DFT results

V_C near SiO2/4H-SiC on the polar (0001) and (000-1) faces (3.1 Å into the 4H-SiC from interface 2, the C face, (000-1), of 4H-SiC against SiO2, at a site bonded to 4 Si) was studied in hybrid DFT (HSE06) (remark: one site in one model; shallow levels aren't counted; the carrier is trapped on other atoms nearby), where its stable charge with the Fermi level at the VBM of 4H-SiC equals 2 e and its stable charge with the Fermi level at the CBM of 4H-SiC equals -2 e.